DFT results

Eu$_3$Co$_2$In$_{15}$ (space group P4/mbm, no. 127) / DFT-r2SCAN / europium 5d density of states at the Fermi energy per eV per europium atom: 0.34 / europium 4f density of states at the Fermi energy per eV per europium atom: 0.37 / cobalt 3d density of states at the Fermi energy per eV per cobalt atom: 0.98 / indium 5s density of states at the Fermi energy per eV per indium atom: 0.069 / indium 5p density of states at the Fermi energy per eV per indium atom: 0.22
Cu$_8$Ge$_2$Si (space group Immm, no. 71) / DFT-r2SCAN / copper 3d density of states at the Fermi energy per eV per copper atom: 0.084 / germanium 4s density of states at the Fermi energy per eV per germanium atom: 0.062 / germanium 4p density of states at the Fermi energy per eV per germanium atom: 0.35 / silicon 3p density of states at the Fermi energy per eV per silicon atom: 0.30
Pt4Zn3In (space group I4/mmm) / DFT-r2SCAN / platinum 5d density of states at the Fermi energy per eV per platinum atom: 0.14 / zinc 3d density of states at the Fermi energy per eV per zinc atom: 0.008 / indium 5s density of states at the Fermi energy per eV per indium atom: 0.060 / indium 5p density of states at the Fermi energy per eV per indium atom: 0.27
Nb$_3$CuN (space group Cmcm, no. 63) / DFT-r2SCAN / niobium 4d density of states at the Fermi energy per eV per niobium atom: 0.90 / copper 3d density of states at the Fermi energy per eV per copper atom: 0.23 / nitrogen 2p density of states at the Fermi energy per eV per nitrogen atom: 0.046